First-principles data

crystal, space group, system, method, formation energy [eV per atom], experiment
SnO2, P-31m, -, r2SCAN+U+rVV10, -1.9, "SnO2 (tetragonal, P42/mnm): formation enthalpy -580.7 kJ/mol, or -2.006 eV/atom (298 K)"
K4(CN)2S, Pbam, -, r²SCAN, -0.6, -
TiPd3Si3, P63/mmc, -, r²SCAN, -0.4, -
CuGeNbO5, Pca21, treated as non-magnetic, r²SCAN, -2.0, -
MgSO3·5H2O, P-1, -, r2SCAN+rVV10, -1.3, -
NiScRhO5, Pbam, -, r2SCAN+U, -1.8, -
K2Cd4MnO4(ClO4)(OH)8, P21, -, r²SCAN, -1.1, -
Sc3MgPtP5, R3m, -, r2SCAN+rVV10, -1.2, -